Simulation summary

r²SCAN+U+rVV10 gives PbFe4As10O22 (P-1) a formation energy of -1.46 eV/atom.

r2SCAN predicts that orthorhombic YMn2Al (Pmc2_1, no. 26) has a formation energy of -0.25 eV/atom.

r2SCAN gives orthorhombic Y3Rh4Zn4 (Immm, no. 71) an electrons per atom (filled shells, Y 4d) of 2.1, a band centre from the Fermi level (filled shells, Y 4d) of -2.62 eV, an electrons per atom (filled shells, Rh 4d) of 8.7, a band centre from the Fermi level (filled shells, Rh 4d) of -2.32 eV, an electrons per atom (filled shells, Zn 3d) of 9.9 and a band centre from the Fermi level (filled shells, Zn 3d) of -7.32 eV.

r2SCAN gives monoclinic Pd4In (C2/m, no. 12) a colour CIELAB (L*) of 82, a colour CIELAB (a*) of 1, a colour CIELAB (b*) of 7 and a colour CIELAB (C*) of 7.